Computed values

Task: estimate the GGA-PBEsol result for delafossite PdCoO2 in R-3m (+1.5% uniaxial strain along [0001], other dimensions held).
Answer: ρ(300 K) 4.9 μΩ·cm
In the lab, unstrained PdCoO2 (delafossite, R-3m) shows a resistivity of 2100 μΩ cm (along c, 298 K).

Q: What does r²SCAN give for Y2Sc2Sn2N in I4/mmm?
A: The ρ(300 K) is 95.9 μΩ·cm.

Q: What does r²SCAN give for Ti2VSi6 in C222?
A: The ρ(300 K) is 14.0 μΩ·cm.

Q: What does GGA-PBEsol give for Ta2Al3 in C2/m?
A: The ρ(300 K) is 27.7 μΩ·cm.

Task: estimate the GGA-PBEsol result for Ti4CuAlN2 in P-6m2.
Answer: ρ(300 K) 49.8 μΩ·cm

Task: estimate the GGA-PBEsol result for Mg2TiAl in P4/mmm (lattice fixed to that of Mg2TiSn).
Answer: ρ(300 K) 18.9 μΩ·cm

Task: estimate the GGA-PBEsol result for PtPdCu6 in P4/mmm (lattice fixed to that of PtNiCu6).
Answer: ρ(300 K) 2.7 μΩ·cm

Task: estimate the r²SCAN result for RuIr2 in I4/mmm.
Answer: ρ(300 K) 6.9 μΩ·cm

Q: What does r²SCAN give for NbWTiC3 in Cm (remark: doubtful)?
A: The ρ(300 K) is 232.9 μΩ·cm.

Task: estimate the r²SCAN result for palladium in Fm-3m ((111) in-plane biaxial strain of +0.75%).
Answer: ρ(300 K) 9.8 μΩ·cm
When unstrained Pd (Fm-3m) is measured, the resistivity is 10.7 μΩ cm (293 K).

Task: estimate the r²SCAN result for Ca3ZnAl3Ga2 in P-62m (lattice fixed to that of Ca3ZnAl3Sn2).
Answer: ρ(300 K) 48.2 μΩ·cm

Task: estimate the r²SCAN result for HfRuCoP2 in I-4m2.
Answer: ρ(300 K) 39.4 μΩ·cm

Task: estimate the GGA-PBEsol result for Cu2GaGe3 in P-4m2.
Answer: ρ(300 K) 12.9 μΩ·cm

Q: What does r²SCAN give for Ti4RhPd in P4/mmm?
A: The ρ(300 K) is 22.6 μΩ·cm.

Task: estimate the GGA-PBEsol result for Sc2ZrPdCu2Al3 in Amm2.
Answer: ρ(300 K) 56.2 μΩ·cm

Q: What does r²SCAN give for Y3AuCu2 in P4/mmm?
A: The ρ(300 K) is 25.7 μΩ·cm.